BaCu (P6_3/mmc) / rev-vdW-DF2 / E_f -0.1 eV per atom
Sr2Nb3Ru8Sn5 (I4/mmm) / r²SCAN+rVV10 / E_f -0.4 eV per atom
MgCd2MnTe4 (I-4) / r²SCAN / E_f -0.7 eV per atom
In2Si2O7 (Fd-3m) / r²SCAN / E_f -2.4 eV per atom
TlTa2S4 (Pmc2_1) / r²SCAN / E_f -1.2 eV per atom
Y6Al11GeN18 (P1) / r²SCANh / E_f -1.5 eV per atom
HgAl2Te4 (Pmn2_1) / r²SCAN / E_f -0.5 eV per atom
Ni2Zn2Ge (P-3m1) / r²SCAN / E_f -0.2 eV per atom
RbSnGeSiP3 (C2/m) / r²SCAN+rVV10 / E_f -0.3 eV per atom
HgSn7Se14 (R-3) / r²SCAN+rVV10 / E_f -0.4 eV per atom
CaHg2Cl6 (P4_2/mnm) / r²SCAN+rVV10 / E_f -1.4 eV per atom
B9C2N9 (Pm) / r²SCAN / E_f -1.2 eV per atom
KNi2AlO6 (P6_3/m) / r²SCAN+U / E_f -1.7 eV per atom
Pd5Zn (Cmcm) / r²SCAN / E_f -0.2 eV per atom
AgGa7Se8 (P-3m1) / r²SCAN+rVV10 / E_f -0.5 eV per atom
cubic pyrochlore Cd2Nb2O7 / r²SCAN / E_f -2.4 eV per atom
K2Th3As3S2 (I4/mmm) / r²SCAN+rVV10 / E_f -1.6 eV per atom
Ni3MnO5 (C2/m) / r²SCAN+U / E_f -1.4 eV per atom
Ra2SnO4 (I4/mmm) / r²SCAN / E_f -2.5 eV per atom
Sc4As3Te (Cmmm) / r²SCAN / E_f -1.5 eV per atom
USc6C6 (R-3) / r²SCAN / E_f -0.6 eV per atom
W2Re2AlSi7 (Imm2) / r²SCAN / E_f -0.3 eV per atom
alpha-MnS (Fm-3m) / HSE06 / E_f -1.2 eV per atom; vs observed: formation enthalpy -213.38 kJ/mol (298 K)
Cd2Sb2O7 (Imma) / r²SCAN+rVV10 / E_f -1.6 eV per atom
LaAlN2 (Pnma) / r²SCAN / E_f -1.5 eV per atom
FeO(ClO4) (C2/c) / r²SCAN+U+rVV10 / E_f -0.5 eV per atom
MgRh2Ge2 (P-3m1) / HSE06 / E_f -0.6 eV per atom
CaFe2(PO4)2(OH) (Pbam) / r²SCAN+U / E_f -2.4 eV per atom
Li5Zr6PtCu24 (P-4m2) / GGA-PBEsol / E_f -0.2 eV per atom
Li2SiS3 (Cmc2_1) / r²SCAN+rVV10 / E_f -1.2 eV per atom
Ti2Ru2Rh2Al3 (I4/mmm) / r²SCAN / E_f -0.9 eV per atom
Ni2Pb3Bi4 (Pmn2_1) / r²SCAN / E_f 0.0 eV per atom